When a gain peak (mostly the N-H stretch of NH bonded to C and Hf) in the infrared difference spectrum (after less before, reacting groups only, field normal to the surface, 20 cm-1 line width) of the step O-HfCl3* + MeNH2 → O-HfCl2(NHMe)* + HCl (earlier: HfCl4 binds at O-H and loses Cl as HCl) on OH-terminated α-cristobalite SiO2(101) with 4.9 single Si-OH groups per nm² (A_cell = 1.6 nm²) is calculated with r2SCAN+rVV10 (remark: not checked against measurements; the product may have lower forms), the IR intensity gained per cell (single-line equivalent at equal height) is 4.3 km/mol.